Simulation summary

Crystal  Space group  System  Functional  Remark  Result
acid-hydrolysis transition state for the Sn-O bond of Sn(OH)₂F-OSn(OH)₃ (SnO₂ cluster) with H₃O⁺ in water  -  3 further explicit waters, etchant at 1 mol/L, hydrolysis; at this point: Sn-O breaks  B3LYP-D4/C-PCM  -  absolute value of the imaginary frequency 90 cm^-1
Ga-Zn-O in the amorphous phase (Ga:Zn at. ratio 1:1)  -  Ga atom (bonded to 4 O; 3.47 Å from the defect) at interstitial H (charge -1; as H on metal; nearest metals Ga at 1.5 Å, Zn at 2.1 Å, Ga at 2.7 Å, Zn at 2.9 Å and Ga at 3.1 Å)  HSE06 on r2SCAN geometries  such values missed their lab check; a learned potential made the glass; usually not the lowest form at this charge; includes a lasting rearrangement of the glass  nuclear quadrupole coupling constant C_Q of ⁷¹Ga 14.3 MHz
indium  I4/mmm  body-centred tetragonal structure, in shear on (011) along [11-1], other stresses relaxed  RPBE  in r2SCAN the structure is unstable, or nearly so, even before it's strained; so low a stress is rough, and there may be a later peak  shear component of the Cauchy stress at an imposed shear strain of 1.4% 0.02 GPa; shear component of the Cauchy stress at an imposed shear strain of 3.5% 0.03 GPa; shear component of the Cauchy stress at an imposed shear strain of 7% 0.11 GPa; shear component of the Cauchy stress at an imposed shear strain of 10.5% 0.24 GPa; shear component of the Cauchy stress at an imposed shear strain of 14% 0.36 GPa; shear component of the Cauchy stress at an imposed shear strain of 17.5% 0.44 GPa
alpha-Al2O3  R-3c  C on Al's site next to Si on Al's site, charge +1, spin 1/2, about C3 symmetry, nucleus: Al with 6 O at 1.80 to 2.14 Å, 3.12 Å from the atom with the most spin, mean of 3 alike  r2SCAN on HSE06 geometries  -  aluminum-27 nuclear quadrupole coupling eQV_zz/h 6.31 MHz; atomic spin population (Voronoi partitioning) 0.007 electrons